DFT results

At the HSE06 with spin–orbit coupling level, a Ge0.5Si0.5/Ge0.625Si0.375 heterostructure, coherently strained to (001)-oriented Si0.75Ge0.25 shows an electron barrier from the first layer into the second of 0.047 eV, a hole barrier from the first layer into the second of -0.135 eV, a calculated first layer's gap of 0.902 eV and a calculated second layer's gap of 0.814 eV.

According to r2SCAN meta-GGA, AuGa2 on β-Ga2O3(100) has an interface energy of 1.28 J/m².

According to r2SCAN+rVV10, a film of NiAl(110) on rock-salt NbN(100) has a work of separation of 2.01 J/m², a shortest distance across of 1.95 Å and a contact potential of 1.71 eV.

According to r2SCAN+rVV10, a film of Co2MnSi(110) on TaSi2(10-10) has a work of separation of 3.89 J/m², a shortest distance across of 2.21 Å and a contact potential of 0.29 eV.

According to r2SCAN+rVV10, a film of AlGaAs2(100) [zincblende (110)] on ferroelectric orthorhombic HfO2(110) has a work of separation of 1.36 J/m², a shortest distance across of 1.78 Å and an interface dipole of 2.01 eV.

At the r2SCAN+rVV10 level, a film of Ta(110) on Ta2B(211) shows a work of separation of 5.60 J/m², a shortest distance across of 2.26 Å and a contact potential of 0.30 eV.

According to r2SCAN meta-GGA, the crystalline WAlC2/a-HfO2 interface (remark: a learned potential made the glass; this method failed its lab check) has an effective work function of 4.358 eV.

At the dielectric-dependent PBE0 level, amorphous Lu0.9Al0.1O1.5 on monolayer MoS2 (remark: a learned potential made the glass; this method failed its lab check) shows a calculated insulator gap of 5.723 eV.

According to r2SCAN meta-GGA, Pt2Ge on 3C-SiC(001) has an interface energy of 0.25 J/m².

At the r2SCAN+rVV10 level, a film of La2O2S(0001) on FeSe2(010) shows a work of separation of 0.58 J/m², a shortest distance across of 2.09 Å and an interface dipole of -1.14 eV.

According to r2SCAN+rVV10, a film of t-ZrO2(101) on Pt(111) (remark: it rests on a soft mode; this method missed its lab check) has a static permittivity of the film along the normal of 47.3.

At the HSE06 hybrid DFT level, Cd incorporated on Ga or In sites at the In0.25Ga0.75As/GaAs(001) heterojunction interface (2D concentration of 1.56×10¹⁴ atoms per cm²) shows an energy relative to the main interface site (in place of Ga, in the interior of GaAs) of 0.23 eV, an energy relative to the main interface site (in place of Ga, in the second atomic layer of In0.25Ga0.75As) of 0.00 eV and an energy relative to the main interface site (in place of Ga, in the interior of In0.25Ga0.75As) of -0.06 eV.

At the r2SCAN+rVV10 level, Pm-3m SrMg(111) on Pa-3 MgTe2(100) shows a shortest distance across of 2.85 Å and an interface dipole of -1.98 eV.

At the r2SCAN+rVV10 with HSE06 band edges level, the TaMoN(001)/AlSb(100) contact (remark: this method failed a lab check: a barrier's change between two metals on one substrate) shows an electron barrier of 1.03 eV and a hole barrier of 0.53 eV.

At the r2SCAN+rVV10 with dielectric-dependent hybrid r2SCAN band edges level, the ZnSnAs2(110)/InGaAs2(112) [zincblende (110)] heterointerface, lattice match 2 (remark: not checked against measurements) shows a valence offset (film less substrate) of 0.03 eV and a conduction offset (film less substrate) of 0.07 eV.

According to r2SCAN with hybrid band edges, the a-Zr0.9Ti0.1O1.22N0.52/GaN insulator-semiconductor interface (remark: a learned potential made the glass) has a hole barrier of 0.11 eV.

According to r2SCAN meta-GGA, CoSi2(001) contact to Si(001) with Co at half-monolayer coverage and bismuth substituted for silicon at the interface (2D concentration of 1.69×10¹⁴ atoms per cm²) (remark: an idealized interface; this method failed its lab check) has a shift of the electron barrier (doped less clean) of -0.02 eV.

At the HSE06 with spin–orbit coupling level, an In0.4375Al0.5625As0.75P0.25/In0.1875Ga0.8125As0.875P0.125 heterostructure, coherently strained to (001)-oriented InP shows an electron barrier from the first layer into the second of -0.518 eV, a hole barrier from the first layer into the second of -0.440 eV, a calculated first layer's gap of 1.670 eV and a calculated second layer's gap of 0.712 eV.

According to r2SCAN meta-GGA, 4H-SiC(000-1) with a HfNi2Ga overlayer has an interface energy of 1.49 J/m².

According to r2SCAN+rVV10, a film of Cu(001) on SrSnO3(001) has a spacing of 1.49 Å.

At the r2SCAN+rVV10 level, a film of InGaSb2(100) [zincblende (110)] on YBO3(100) shows a work of separation of 0.84 J/m², a shortest distance across of 2.24 Å and an interface dipole of 1.46 eV.

At the r2SCAN+rVV10 level, I4/mcm CuAl2(110) on R-3m GaGeTe(0001) shows a shortest distance across of 2.80 Å and an interface dipole of 0.28 eV.

At the r2SCAN+rVV10 level, a film of Cu2GeTe3(101) on HfSe2(0001) shows a shortest distance across of 2.57 Å and an interface dipole of -0.36 eV.

At the r2SCAN+rVV10 level, a film of Bi4Se3(0001) on trigonal Si3N4(10-10) (remark: this method failed a lab check: work of separation) shows a work of separation of 1.08 J/m².